Calculated properties

[rigid-ion Morse (force field)] ordered MgGe0.5Si0.5O3 in R3, #146, +4.5% shear strain between [11-20] and [0001]: elastic strain energy = 3.964 meV/atom, shear stress τ = 2.959 GPa
[PBE+D3(BJ)] WMo3S4Se4 in P3m1, +1.8% shear strain between [11-20] and [1-100]: elastic strain energy = 1.546 meV/atom, shear stress τ = 1.499 GPa